With DFT (PBEsol), we obtain for Nb4AlC3 (P63/mmc) (+0.75% uniaxial strain along [1-100]) a volume of 12.8 Å³/atom. With PBE+D3(BJ), we obtain for SnHgSe2 (Cm) (-0.5% biaxial strain in the (001) plane) a volume of 26.3 Å³/atom. With MS2, we obtain for cesium hexafluoroantimonate (R-3) a calculated band gap of 5.89 eV. Calculations on Pt2Cu3 (R-3m) with DFT (PBEsol) (remark: doubtful: it includes the strain energy of another functional's geometry) yield a formation energy of -0.02 eV/atom. Calculations on HfPtSe4 (P2/m) (at 8 GPa) with PBE+D3(BJ) (remark: doubtful) yield a density of states within about 0.2 eV of the Fermi level of 0.167 states/eV per atom. With DFT (PBE), we obtain for Si6CGe5 (P3m1) (+1.6% biaxial strain in the (0001) plane) a volume of 20.7 Å³/atom. With PBE+D3(BJ), we obtain for MoReS4 (P-6m2) (at 1.5 GPa) a lattice constant a of 3.119 Å, a lattice constant c of 11.76 Å, a density of 6.876 g/cm³, a mean distance to the nearest neighbour of 2.394 Å, a shortest distance from Mo to its first shell of neighbours of 2.393 Å and a longest distance from Mo to its first shell of neighbours of 2.393 Å. Calculations on RbLaSn2S6 (P4/mmm) with DFT (r2SCAN) yield a density of states within about 0.2 eV of the Fermi level of 0.150 states/eV per atom.